Calculated properties

r2SCAN+rVV10 run on NbV3O10 (space group P-4m2) finished: net magnetic moment = 0.0 μB per atom
DFT (r2SCAN) run on BaLa5Ga3 (space group Pmc21, orthorhombic) (remark: the magnetic order is undecided) finished: net magnetic moment = 0.2 μB per atom
r2SCAN+rVV10 run on trigonal strontium digermanide finished: net magnetic moment = 0.0 μB per atom
DFT (r2SCAN) run on VSi19CN29H10 (space group P1, triclinic) finished: net magnetic moment = 0.0 μB per atom
DFT (r2SCAN) run on CaHg2O3 (space group P-1, triclinic) finished: net magnetic moment = 0.0 μB per atom
DFT (r2SCAN) run on MoMnCo2 (space group F-43m, cubic) finished: net magnetic moment = 1.6 μB per atom
r2SCAN+U run on NiHf2O5 (space group P21/c, monoclinic) finished: net magnetic moment = 0.0 μB per atom
r2SCAN+rVV10 run on Ba2Hg6Sc3CrRu4O24 (space group R-3) finished: net magnetic moment = 0.1 μB per atom